First-principles data

Within GGA-PBEsol, a B1 lead sulfide(110) slab (d$_{slab}$ = 12.5 Å) is found to have a mean nearest-neighbour distance of 2.763 Å, a film thickness measured between the outermost atomic centers of 10.41 Å and a minimum interatomic distance of 2.745 Å.
Within GGA-PBE, a monoclinic TiW(100) slab (P2$_1$/m) (d$_{slab}$ = 5.5 Å) is found to have a mean nearest-neighbour distance of 2.620 Å, a film thickness measured between the outermost atomic centers of 4.507 Å and a minimum interatomic distance of 2.511 Å.
The (001) surface of CsCNO (Pnma) (11.2 Å film) was studied in GGA-PBEsol, where its mean nearest-neighbour distance equals 1.662 Å, its film thickness measured between the outermost atomic centers equals 10.00 Å and its minimum interatomic distance equals 1.198 Å.
Within GGA-PBEsol, a tetragonal HfCd(110) slab (P4/nmm) (d$_{slab}$ = 6.4 Å) is found to have a mean nearest-neighbour distance of 2.991 Å, a film thickness measured between the outermost atomic centers of 4.250 Å and a minimum interatomic distance of 2.967 Å.